Calculated properties

crystal & symmetry & case & method & remark & result \\
\hline
free-standing (100) film of body-centred-tetragonal AlN, space group P42/mnm, 6 cation layers thick & - & 2×1 slab with HF adsorbed on both sides, 2 per 33 Å² on each, indexed to a 5.3 × 5.3 × 3.1 Å cell & one-shot HSE06 on r²SCAN+rVV10 orbitals and geometries & not checked against measurements; sensitive to the arrangement of H & ionisation potential shift relative to the clean slab (measured from the bulk valence band maximum, averaged over the two faces) 2.31 eV \\
bare Cu(111) surface & - & C atom (bonded to 3 H and C) of intact adsorbed BuPO3H2, areal coverage of 0.67 per square nanometer & r²SCAN+rVV10 & - & shortest C–H bond 1.09 Å; d$_{max}$(C–H) 1.10 Å; bond distance R(C–C) 1.52 Å; height above the topmost non-hydrogen atom of the adsorbate-free surface 3.6 Å \\
SiHCl$_3$ adsorbed on the Ni/Si-terminated (111) surface of NiSi precovered with 0.6 iPr-dad per nm² & - & 1.54 nm² cell, iPr-dad: 1,4-diisopropyl-1,4-diazabutadiene & RPBE//rev-vdW-DF2 & the same calculation in rev-vdW-DF2 missed its lab check on clean surfaces; the clean surface's cell may differ in width & coverage-induced change in adsorption energy from the clean surface (positive if weaker) -0.05 eV \\
amorphous In-Ga mixed oxide with a molar In-to-Ga ratio of 1:2 & - & In atom (bonded to 6 O; 2.95 Å from the defect) at interstitial H (charge -1; as H on metal; nearest metals Ga at 1.6 Å, In at 2.1 Å, Ga at 2.8 Å, Ga at 2.8 Å and Ga at 2.8 Å) & r2SCAN & not checked against measurements; a learned potential made the glass; usually not the lowest form at this charge; without the cell's charged background, about 0.2 eV higher per unit of positive charge; with the core hole its sign may differ & In 1s binding energy shift in the initial-state approximation, relative to the In mean in the pristine film 0.45 eV; initial-state contribution to the In 1s binding energy shift, referenced to the same atom with no defect present -0.08 eV \\
bare Mo(110) & - & band of the symmetric Mo-N stretch of NH bonded to two Mo and N (mixed with the skeletal bend at NH bonded to two Mo and N; one mode per cell) at the reacting site after the step N2H4 → NHNH2* + H* (N2H4 dissociates at a bond to H), 1.1 nm² cell & PBEsol & not checked against measurements; the product may have lower forms & surface-normal component of the infrared intensity per cell 0.2 km/mol \\
hydroxylated monoclinic HfO2(-111), with 2.3 terminal OH and 2.3 bridging OH per nm² & - & surface Hf atom (bonded to 6 O, and to N of the adsorbate; 1.8 Å below the adsorbate-free surface's top heavy atom) beside the adsorbed product of the step O-H* + O-Sn(NMe2)3* → (O)2Sn(NMe2)2* + HNMe2 (earlier: Sn(NMe2)4 binds at O-H and loses NMe2 as HNMe2), coverage 0.76 per nm² & r²SCAN ΔSCF on r²SCAN+rVV10 geometries & its lab check passed, but had no case like this; the product may have lower forms; less sure for a transition metal in a compound & Hf 4f7/2 BE shift from the substrate signal 0.06 eV; initial-state contribution to the Hf 4f7/2 core-level shift relative to the substrate peak 0.07 eV; Hf 4f7/2 core-level shift from the substrate line (final-state part only) -0.01 eV \\
rutile TiO$_2$ & P4$_2$/mnm & Fe at the Ti position (FeTi), charge -1, spin 5/2, about D2h symmetry, nucleus: O with 3 Ti at 1.95 to 1.98 Å, 4.52 Å from the atom with the most spin, mean of 2 alike & PBEsol on HSE06 geometries & - & ¹⁷O isotropic hyperfine coupling constant -0.30 MHz; electron–nuclear dipolar coupling constant T for ¹⁷O (A∥ = A$_{iso}$ + 2T) -0.20 MHz; ¹⁷O NQCC 0.96 MHz; spin density integrated over the atom's Voronoi cell 0.005 electrons \\
fluorinated α-Al2O3(0001), with 15.3 F per nm² & - & ligand transfer F* + Si(CH3)3(OCH3) → OCH3* + SiF(CH3)3, which hands OCH3 to a top Al atom (originally bonded to 3 O and 3 F), 1.37 nm² cell & HSE06-D3(BJ)//r²SCAN+rVV10 & r2SCAN+rVV10 missed its lab check on barriers; a surface atom is also pulled from its site & intrinsic activation energy (relative to the adsorbed reactant) 2.58 eV; energy of the TS referenced to the separated reactants 2.08 eV; energy barrier of the back reaction from the adsorbed products 0.75 eV \\
initially bare tetragonal SrTiO3(001), TiO2-ended, after replacing 14.9 O per nm² by S & - & surface unit cell of 1.21 nm² & r²SCAN+rVV10 & a rebuilt layer, which a real surface needn't reach & mean Bader charge of lifted surface Ti bonded to 3 S from the added atoms, before modification 2.29 e; mean Bader charge after the modification, lifted surface Ti bonded to 3 S of the added atoms 1.93 e; average length on the unmodified surface of the back bonds to O that stay intact, for surface Ti later lifted and bonded to 3 added S 1.863 Å; final mean length of the Ti–O back bonds that survive modification, for surface Ti lifted and bonded to 3 added S 1.795 Å \\
Zr at the Σ13 (31-40)[0001] symmetric tilt grain boundary in hcp Ru & - & one solute atom per 0.83 nm² & RPBE & only its sign in r2SCAN was checked against measurements; the host has moments that may be an artifact & Rice-Wang embrittlement energy per solute atom, signed negative for embrittlers and positive for cohesion enhancers, solute not redistributed after cleavage 0.20 eV \\
4H-SiC & - & Sc–C defect pair (Sc$_\text{Si}$–C$_\text{i}$), 4H polytype, quasi-cubic silicon site, 0 charge state, spin-1/2, approximately Cs symmetry & r²SCAN on HSE06 geometries & - & net spin magnetization summed over all C sites 0.71 electrons; net spin magnetization summed over all Sc sites 0.14 electrons; net spin magnetization summed over all Si sites 0.15 electrons \\
6.25 cat.% Y-doped monoclinic (P21/c) HfO$_2$ with charge-compensating vacancies on 1.56% of the oxygen sites and the dopants filling consecutive cation planes perpendicular to the c axis of the polar phase & - & variable-cell relaxation to zero stress, Hf$_{30}$Y$_2$O$_{63}$ supercell & r2SCAN & not checked against measurements & theoretical E$_{gap}$ (counting any defect levels) 4.13 eV \\